Simulation summary

Formula & Case & Functional & Remark & Result \\
\hline
I transfer from adsorbed SiClI to the Si/Ti-terminated C54-TiSi$_{2}$(131) surface (unit cell with a < b < c) to give SiCl* and I* & - & harmonic transition-state theory on optB88-vdW//rev-vdW-DF2 & the same calculation in rev-vdW-DF2 missed its lab check on barriers; no saddle was found on the path; further bonds break past the saddle & log10 of the forward rate constant in s⁻¹ (200 °C) 13.0; log10 of the forward rate constant in s⁻¹ (300 °C) 13.1; log10 of the forward rate constant in s⁻¹ (400 °C) 13.1; log10 of the backward rate constant in s⁻¹ (300 °C, per site at unit coverages) 12.0 \\
H elimination from the CH$_{3}$CH(CH$_{2}$)CH$_{3}$ ligand of Ru(CH$_{3}$CH(CH$_{2}$)CH$_{3}$)F$_{4}$* to Ru(CH$_{3}$C(CH$_{2}$)CH$_{3}$)F$_{4}$* + H* on Al/Ru-terminated RuAl(110) & - & harmonic transition-state theory on optB88-vdW//rev-vdW-DF2 & the same calculation in rev-vdW-DF2 missed its lab check on barriers & log10 of the forward rate constant in s⁻¹ (200 °C) 5.9; log10 of the forward rate constant in s⁻¹ (300 °C) 7.1; log10 of the forward rate constant in s⁻¹ (400 °C) 7.9; log10 of the backward rate constant in s⁻¹ (300 °C, per site at unit coverages) 2.8 \\
c-[CH(O)CHCHCHCHCH]* → CHCHCHCHCHCHO* on Rh(100) & - & harmonic transition-state theory on r2SCAN+rVV10//rev-vdW-DF2 & the same calculation in rev-vdW-DF2 missed its lab check on barriers & log10 of the forward rate constant in s⁻¹ (200 °C) 3.7; log10 of the forward rate constant in s⁻¹ (300 °C) 5.3; log10 of the forward rate constant in s⁻¹ (400 °C) 6.5; log10 of the backward rate constant in s⁻¹ (300 °C) 1.6 \\
reaction Co(iPr-amd)2* → Co(CH3CH(CH2)NC(CH3)NCH(CH3)CH3)(iPr-amd)* + H* on Co/Si-terminated CoSi(100) precovered with 14.1 Si per nm² & 1.56 nm² cell, iPr-amd: N,N'-diisopropylacetamidinate & harmonic transition-state theory on optB88-vdW//rev-vdW-DF2 & the same calculation in rev-vdW-DF2 missed its lab check on clean surfaces' barriers; the surface itself rearranges; DFT didn't follow the whole path; may be too fast, as any rise to the separated fragments isn't counted & log10 of the forward rate constant in s⁻¹ (200 °C) -8.2; log10 of the forward rate constant in s⁻¹ (300 °C) -4.5; log10 of the forward rate constant in s⁻¹ (400 °C) -1.9; log10 of the reaction probability per collision from the gas (300 °C) -2.9 \\
reaction Al(EtCp)I2* → AlI2* + (EtCp)* on Al/Co-terminated CoAl(110) & - & harmonic transition-state theory on optB88-vdW//rev-vdW-DF2 & the same calculation in rev-vdW-DF2 missed its lab check on barriers; a bond is so stretched that an adsorbate may be little more than its pieces; an adsorbate's ring lies on the surface, and has nearly left its metal; the program warned about an electronic state; the barrier may be far too high, as the path may not begin at the reactant's lowest pose & log10 of the forward rate constant in s⁻¹ (200 °C) -0.9; log10 of the forward rate constant in s⁻¹ (300 °C) 1.7; log10 of the forward rate constant in s⁻¹ (400 °C) 3.5 \\
reaction Mo(CH2CHCH2)Cp(CO)2* → Mo(CH2CHCH2)Cp(CO)* + CO* on Mo(321) precovered with 10.8 H per nm² & 1.67 nm² of surface per periodic cell & harmonic transition-state theory on r2SCAN+rVV10//rev-vdW-DF2 & the same calculation in rev-vdW-DF2 missed its lab check on clean surfaces' barriers; an adsorbate's ring lies on the surface, and has nearly left its metal; the saddle has no imaginary mode on a rigid slab; may be too fast, as any rise to the separated fragments isn't counted & log10 of the forward rate constant in s⁻¹ (200 °C) 8.8; log10 of the forward rate constant in s⁻¹ (300 °C) 9.7; log10 of the forward rate constant in s⁻¹ (400 °C) 10.3 \\
the reaction SiI2* → SiI* + I* on Mo/Si-terminated tetragonal MoSi2(110) & - & harmonic transition-state theory on rev-vdW-DF2 & this method missed its lab check on barriers; the saddle has no imaginary mode on a rigid slab & log10 of the forward rate constant in s⁻¹ (200 °C) 12.2; log10 of the forward rate constant in s⁻¹ (300 °C) 12.2; log10 of the forward rate constant in s⁻¹ (400 °C) 12.2; log10 of the backward rate constant in s⁻¹ (300 °C, per site at unit coverages) 10.4; log10 of the reaction probability per collision from the gas (300 °C) 0.0 \\
reaction SiCl$_{4}$* → SiCl$_{3}$* + Cl* on Ru/Si-terminated CsCl-type RuSi(110) precovered with 12.3 F per nm² & 0.97 nm² of surface per periodic cell & harmonic transition-state theory on rev-vdW-DF2 & this method missed its lab check on clean surfaces' barriers; the surface itself rearranges; the layer rearranges into a lower form than its reference; an adsorbed state may be short-lived; the layer has a lower arrangement that the search missed; counts from the reactant's rearranged layer; the top may be too high, as its layer is in a higher form than the reactant's; may include a further rebuilding of the surface; only an estimate, as no saddle converged; DFT didn't follow the whole path & log10 of the forward rate constant in s⁻¹ (200 °C) -24.5; log10 of the forward rate constant in s⁻¹ (300 °C) -18.4; log10 of the forward rate constant in s⁻¹ (400 °C) -14.1 \\
Cl transfer to the surface (AlCl3* → AlCl2* + Cl*) on the Al-terminated Al3Ta(110) slab with a preadsorbed F layer of 15.1 atoms nm⁻² & 1.4 nm² cell & harmonic transition-state theory on optB88-vdW//rev-vdW-DF2 & the same calculation in rev-vdW-DF2 missed its lab check on clean surfaces' barriers; the surface itself rearranges; the layer rearranges into a lower form than its reference; it may split as it lands; counts from the reactant's rearranged layer; the search may have missed a lower arrangement of the layer; may include a further rebuilding of the surface; may be too fast, as any rise to the separated fragments isn't counted & log10 of the forward rate constant in s⁻¹ (200 °C) 10.8; log10 of the forward rate constant in s⁻¹ (300 °C) 11.1; log10 of the forward rate constant in s⁻¹ (400 °C) 11.3 \\
the reaction NiN* → Ni* + N* on Al-terminated NiAl(100) & - & harmonic transition-state theory on optB88-vdW//rev-vdW-DF2 & the same calculation in rev-vdW-DF2 missed its lab check on barriers & log10 of the forward rate constant in s⁻¹ (200 °C) 10.7; log10 of the forward rate constant in s⁻¹ (300 °C) 11.0; log10 of the forward rate constant in s⁻¹ (400 °C) 11.3; log10 of the backward rate constant in s⁻¹ (300 °C, per site at unit coverages) 2.3 \\
reaction Ir(C2H4)2(acac)* → Ir(C2H4)(acac)* + C2H4* on Ir(111) precovered with 15.5 Zn per nm² & 1.61 nm² cell, acac: acetylacetonate & harmonic transition-state theory on RPBE//rev-vdW-DF2 & may be too fast, as any rise to the separated fragments isn't counted; the reactant is unbound in this method, so this means little & log10 of the forward rate constant in s⁻¹ (200 °C) -0.8; log10 of the forward rate constant in s⁻¹ (300 °C) 1.9; log10 of the forward rate constant in s⁻¹ (400 °C) 3.8 \\
Ta(CH$_{3}$)$_{2}$(NH)Cl* dissociation into Ta(CH$_{3}$)(NH)Cl* + CH$_{3}$* on the nitrogen-terminated (10$\bar{1}$1) surface of ε-TaN & - & harmonic transition-state theory on rev-vdW-DF2 & this method missed its lab check on barriers & log10 of the forward rate constant in s⁻¹ (200 °C) 6.7; log10 of the forward rate constant in s⁻¹ (300 °C) 7.9; log10 of the forward rate constant in s⁻¹ (400 °C) 8.8; log10 of the backward rate constant in s⁻¹ (300 °C, per site at unit coverages) 1.5 \\
reaction Hf(CH3O)(MeCp)2(CH3)* → Hf(cyclo[C(CH2)CHCHCHCH])(CH3O)(MeCp)(CH3)* + H* on Hf/N-terminated HfN(100) & - & harmonic transition-state theory on RPBE//rev-vdW-DF2 & the reactant is unbound in this method, so this means little & log10 of the forward rate constant in s⁻¹ (200 °C) -1.7; log10 of the forward rate constant in s⁻¹ (300 °C) 0.7; log10 of the forward rate constant in s⁻¹ (400 °C) 2.3 \\
reaction Al(CH3CH(CH2)CH3)3* → Al(CH3CH(CH2)CH3)2* + CH3CH(CH2)CH3* on Al/Sc-terminated Al3Sc(111) precovered with 10.3 Sc per nm² & 2.03 nm² of surface per periodic cell & harmonic transition-state theory on optB88-vdW//rev-vdW-DF2 & the same calculation in rev-vdW-DF2 missed its lab check on clean surfaces' barriers; the surface itself rearranges; no saddle was found on the path; may be too fast, as any rise to the separated fragments isn't counted & log10 of the forward rate constant in s⁻¹ (200 °C) 11.1; log10 of the forward rate constant in s⁻¹ (300 °C) 11.7; log10 of the forward rate constant in s⁻¹ (400 °C) 12.1; log10 of the reaction probability per collision from the gas (300 °C) 0.0 \\
reaction Zr(CH3C(CH2)CH3)CpCl2* → ZrCpCl2* + CH3C(CH2)CH3* on Al-terminated D023-ZrAl3(110) & - & harmonic transition-state theory on optB88-vdW//rev-vdW-DF2 & the same calculation in rev-vdW-DF2 missed its lab check on barriers; a bond is so stretched that an adsorbate may be little more than its pieces & log10 of the forward rate constant in s⁻¹ (200 °C) 10.3; log10 of the forward rate constant in s⁻¹ (300 °C) 10.8; log10 of the forward rate constant in s⁻¹ (400 °C) 11.1 \\
reaction Cu(Me-amd)* + H* → Cu* + HMe-amd* on Al-terminated θ-CuAl2(001) precovered with 16.4 H per nm² & 1.46 nm² cell, HMe-amd: N,N'-dimethylacetamidine, Me-amd: N,N'-dimethylacetamidinate & harmonic transition-state theory on RPBE//rev-vdW-DF2 & the surface itself rearranges; the layer rearranges into a higher form than its reference, and a lower one may exist; an adsorbed state may be short-lived; it may split as it lands; the barrier may be too high, as the path starts above the reactants' lowest state; the search may have missed a lower arrangement of the layer; may include a further rebuilding of the surface; a lower path, on which other bonds change too, may exist; the barrier may be too low, as DFT didn't follow the whole path; DFT didn't follow the whole path; may be too fast, as any rise to the separated fragments isn't counted & log10 of the forward rate constant in s⁻¹ (200 °C, per site at unit coverages) -12.5; log10 of the forward rate constant in s⁻¹ (300 °C, per site at unit coverages) -8.0; log10 of the forward rate constant in s⁻¹ (400 °C, per site at unit coverages) -4.8 \\
reaction SiH3N(CH3)2* → N(CH3)2* + SiH3* on Si-terminated IrSi(011) (axes b < a < c) precovered with 19.1 Ir per nm² & 1.57 nm² of surface per periodic cell & harmonic transition-state theory on r2SCAN+rVV10//rev-vdW-DF2 & the same calculation in rev-vdW-DF2 missed its lab check on clean surfaces' barriers; it may split as it lands; only an estimate, as no saddle converged; may be too fast, as any rise to the separated fragments isn't counted; a reactant or product has no intact minimum; further bonds break past the saddle & log10 of the forward rate constant in s⁻¹ (200 °C) 12.8; log10 of the forward rate constant in s⁻¹ (300 °C) 12.7; log10 of the forward rate constant in s⁻¹ (400 °C) 12.6 \\
reaction Ru(Me-amd)2* → Ru(CH3NC(CH3)NCH2)(Me-amd)* + H* on Ru(10-15) & Me-amd: N,N'-dimethylacetamidinate & harmonic transition-state theory on RPBE//rev-vdW-DF2 & the barrier may be far too high, as the path may not begin at the reactant's lowest pose & log10 of the forward rate constant in s⁻¹ (200 °C) 4.4; log10 of the forward rate constant in s⁻¹ (300 °C) 5.8; log10 of the forward rate constant in s⁻¹ (400 °C) 6.9; log10 of the backward rate constant in s⁻¹ (300 °C, per site at unit coverages) 2.5 \\
elementary reaction cyclo[C(CH$_{3}$)CH$_{2}$CH$_{2}$CH$_{2}$CH]_ads → cyclo[C(CH$_{3}$)CH$_{2}$CH$_{2}$CHCH]_ads + H_ads over Si-terminated ZrSi$_{2}$(021) (axis setting c < a < b) & - & harmonic transition-state theory on r2SCAN+rVV10//rev-vdW-DF2 & the same calculation in rev-vdW-DF2 missed its lab check on barriers & log10 of the forward rate constant in s⁻¹ (200 °C) 3.0; log10 of the forward rate constant in s⁻¹ (300 °C) 4.8; log10 of the forward rate constant in s⁻¹ (400 °C) 6.0; log10 of the backward rate constant in s⁻¹ (300 °C, per site at unit coverages) 1.6; log10 of the reaction probability per collision from the gas (300 °C) -2.8 \\
the reaction SiH2Cl2* → SiH2Cl* + Cl* on Si-terminated CoSi2(111) precovered with 4.0 (Cp) per nm² & 1.49 nm² cell & harmonic transition-state theory on RPBE//rev-vdW-DF2 & the layer has a lower arrangement that the search missed; the barrier may be too low, as DFT didn't follow the whole path; the reactant is unbound in this method, so this means little & log10 of the forward rate constant in s⁻¹ (200 °C) -10.8; log10 of the forward rate constant in s⁻¹ (300 °C) -6.7; log10 of the forward rate constant in s⁻¹ (400 °C) -3.8 \\
reaction of adsorbed cyclo[C(CH$_{2}$O)CHCHCHCH] with adsorbed O to adsorbed cyclo[C(CHO)CHCHCHCH] and OH on Pt(111) & - & harmonic transition-state theory on RPBE//rev-vdW-DF2 & - & log10 of the forward rate constant in s⁻¹ (200 °C, per site at unit coverages) 1.9; log10 of the forward rate constant in s⁻¹ (300 °C, per site at unit coverages) 3.8; log10 of the forward rate constant in s⁻¹ (400 °C, per site at unit coverages) 5.2; log10 of the backward rate constant in s⁻¹ (300 °C, per site at unit coverages) -0.7 \\
reaction Si(CH3)(N(C(CH3)(NCH3))(CH3))* → SiN(C(CH3)(NCH3))(CH3)* + CH3* on Ni(111) & - & harmonic transition-state theory on RPBE//rev-vdW-DF2 & - & log10 of the forward rate constant in s⁻¹ (200 °C) 3.0; log10 of the forward rate constant in s⁻¹ (300 °C) 4.8; log10 of the forward rate constant in s⁻¹ (400 °C) 6.0; log10 of the backward rate constant in s⁻¹ (300 °C, per site at unit coverages) 5.8 \\
the reaction Hf(CH3)2(Cp)* → Hf(CH3)2* + (Cp)* on Si-terminated HfSi(210) (axes b < c < a) & - & harmonic transition-state theory on optB88-vdW//rev-vdW-DF2 & the same calculation in rev-vdW-DF2 missed its lab check on barriers; DFT didn't follow the whole path & log10 of the forward rate constant in s⁻¹ (200 °C) 0.1; log10 of the forward rate constant in s⁻¹ (300 °C) 2.5; log10 of the forward rate constant in s⁻¹ (400 °C) 4.2; log10 of the backward rate constant in s⁻¹ (300 °C, per site at unit coverages) 8.5 \\
dissociation of adsorbed CH$_{3}$I into adsorbed CH$_{3}$ and I on Ni/Si-terminated NiSi(010) (b < a < c setting) & - & harmonic transition-state theory on RPBE//rev-vdW-DF2 & - & log10 of the forward rate constant in s⁻¹ (200 °C) 3.2; log10 of the forward rate constant in s⁻¹ (300 °C) 4.7; log10 of the forward rate constant in s⁻¹ (400 °C) 5.8; log10 of the backward rate constant in s⁻¹ (300 °C, per site at unit coverages) -8.7; log10 of the reaction probability per collision from the gas (300 °C) -10.5 \\
the reaction AlH(CH3)2* → Al(CH3)2* + H* on Al/Rh-terminated RhAl(110) precovered with 15.8 Al per nm² & 1.01 nm² cell & harmonic transition-state theory on optB88-vdW//rev-vdW-DF2 & the same calculation in rev-vdW-DF2 missed its lab check on clean surfaces' barriers; the surface itself rearranges & log10 of the forward rate constant in s⁻¹ (200 °C) 10.1; log10 of the forward rate constant in s⁻¹ (300 °C) 10.7; log10 of the forward rate constant in s⁻¹ (400 °C) 11.1; log10 of the backward rate constant in s⁻¹ (300 °C, per site at unit coverages) 12.6; log10 of the reaction probability per collision from the gas (300 °C) 0.0 \\
reaction Al(CH3CH(CH2)CH3)* + H* → Al* + CH3CH(CH3)CH3* on Al/Cu-terminated η2-CuAl(001) (axes b < c < a) & - & harmonic transition-state theory on RPBE//rev-vdW-DF2 & a lower minimum lies just before the saddle & log10 of the forward rate constant in s⁻¹ (200 °C, per site at unit coverages) -1.6; log10 of the forward rate constant in s⁻¹ (300 °C, per site at unit coverages) 0.9; log10 of the forward rate constant in s⁻¹ (400 °C, per site at unit coverages) 2.7 \\
the reaction SiH3I* → SiH2I* + H* on Sc/Si-terminated ScSi(010) (axes c < a < b) & - & harmonic transition-state theory on optB88-vdW//rev-vdW-DF2 & the same calculation in rev-vdW-DF2 missed its lab check on barriers; a pose with a barely broken bond is lower; the path may rise further; the barrier may be far too high, as the path may not begin at the reactant's lowest pose; it probably has a faster way to split; only an estimate, as no saddle converged & log10 of the forward rate constant in s⁻¹ (200 °C) 0.4; log10 of the forward rate constant in s⁻¹ (300 °C) 2.6; log10 of the forward rate constant in s⁻¹ (400 °C) 4.2 \\
reaction Ni(iPr-dad)* → Ni* + iPr-dad* on Al-terminated Ni2Al3(10-11) & iPr-dad: 1,4-diisopropyl-1,4-diazabutadiene & harmonic transition-state theory on rev-vdW-DF2 & this method missed its lab check on barriers; the barrier may be far too high, as the top wasn't joined to the reactant; no saddle, as the path falls straight to the products & log10 of the forward rate constant in s⁻¹ (200 °C) 7.6; log10 of the forward rate constant in s⁻¹ (300 °C) 8.6; log10 of the forward rate constant in s⁻¹ (400 °C) 9.2 \\
reaction Pt(CH3)3(Cp)* → Pt(cyclo[CCHCHCHCH])(CH3)3* + H* on Si-terminated PtSi(011) (axes b < a < c) precovered with 15.8 Si per nm² & 1.58 nm² of surface per periodic cell & harmonic transition-state theory on rev-vdW-DF2 & this method missed its lab check on clean surfaces' barriers; the search may have missed a lower arrangement of the layer; the barrier may be far too high, as the top wasn't joined to the reactant; no saddle, as the path falls straight to the products; may be too fast, as any rise to the separated fragments isn't counted & log10 of the forward rate constant in s⁻¹ (200 °C) 6.5; log10 of the forward rate constant in s⁻¹ (300 °C) 7.5; log10 of the forward rate constant in s⁻¹ (400 °C) 8.3; log10 of the reaction probability per collision from the gas (300 °C) -5.3 \\